Q: What does r²SCAN give for ordered BaSn₀.₅Ge₂.₅ (Amm2, No. 38)?
A: The theoretical Eg is 0.0 eV.

Q: What does r²SCAN give for HfZrTaN₃ (I4mm, No. 107)?
A: The atomic volume is 11 Å^3/atom.

Task: estimate the r²SCAN result for a neutral vacancy on the C sublattice in wurtzite carborundum (48-atom supercell at -0.75% (0001) epitaxial strain).
Answer: total magnetization of the cell 2 Bohr magnetons and highest spin magnetic moment among all atomic sites 0.108 Bohr magnetons

Task: estimate the GGA-PBEsol result for the (100) surface plane of LaNi₂Ge₂ (I4/mmm, No. 139) (thickness t = 8.3 Å).
Answer: vacuum work function 4.0 eV

Q: What does B3LYP give for a 2D sheet of 2H-tungsten telluride (1L)?
A: The ionisation energy is 5.1 eV.

Task: estimate the HSE result for the (110) surface plane of aluminium nitride (AlN) (Fm3̄m, No. 225) (thickness t = 7.2 Å).
Answer: theoretical Eg 1.9 eV
Experiment gives bulk AlN (adamantine, P63mc) a band gap of 6.2 eV (300 K).

Task: estimate the GGA-PBEsol result for the (010) surface plane of ordered Sn₀.₅Ge₀.₅O₂ (Cmmm, No. 65) (thickness t = 10.0 Å).
Answer: conduction band minimum below the vacuum level 6.4 eV

Task: estimate the LDA result for the (0001) surface plane of hexagonal trisodium bismuthide (P6₃/mmc, No. 194) (thickness t = 14.4 Å).
Answer: ionisation energy 2.6 eV